Calculated properties

Al1 Ir2 Si1 Sr2 (P4mm) | PBEsol | atomic volume 22.9 Å³ per atom
Ba2 O6 Sc1 Zr1 (Fm-3m) | TM | atomic volume 14.8 Å³ per atom
galena (PbS) (Fm-3m), uniaxial strain ∥ [110]: +3% | LDA | minimum optical phonon frequency ω_min at the Γ point (imaginary modes negative) 68.50 cm⁻¹
TiV4Mo3 (P4/mmm) | PET-OMat-S (machine-learned potential) | GH 28.38 GPa | Young's modulus (Voigt–Reuss–Hill average) 81.07 GPa | single-crystal elastic constant C11 227.8 GPa | single-crystal elastic constant C12 197.1 GPa | single-crystal elastic constant C13 144.8 GPa | single-crystal elastic constant C33 265.1 GPa
Al2 Cu1 Ir2 Ni1 Ti2 (P-4m2) | MS-PBEl | DOS within ~0.2 eV of EF 0.703 states/eV per atom
Bi1 Cd1 In1 Mg1 (Pmmm) | PBEsol | ΔEf -0.05 eV per atom
B1 LiF, (110)-plane biaxial strain: -0.8% | PBEsol | ρ_calc 2.719 g cm⁻³ | mean nearest-neighbour distance 1.985 Å | shortest Li–X distance (X in the first shell) 1.985 Å | longest Li bond length in the first coordination shell 1.998 Å | relative change in the (110) interplanar spacing 0.399 % [expt.: unstrained LiF (cubic, Fm-3m): density 2.63 g/cm³]
Ag1 Mg1 Sr2 (P4mm) | HSE06 | calculated band gap Eg 0.00 eV